Task: estimate the r2SCAN result for the triclinic Pd$_{13}$B$_{2}$ (120) surface [P$\bar{1}$, No. 2].
Answer: vacuum work function 5.05 eV

Task: estimate the HSE06 result for trigonal InGeS$_{3}$ [P$\bar{3}$1m, No. 162].
Answer: calculated lowest direct bandgap 2.65 eV

Q: What does r2SCAN give for rhombohedral Ge$_{5}$Te$_{6}$ [R$\bar{3}$m, No. 166]?
A: The net spin moment is 0.00 μB per atom.

Q: What does r2SCAN give for olivine-type LiScGeO$_{4}$?
A: The ε$_{∞}$ (r2SCAN) is 3.49.